Calculated properties

TaRhO₄ in P2/c by HSEsol => formation energy from the elements -2.2 eV per atom
GdAlO3 in Pnma by r²SCAN => formation energy from the elements -3.4 eV per atom [measured: GdAlO3 (perovskite, Pnma): formation enthalpy -1785 kJ/mol (298 K)]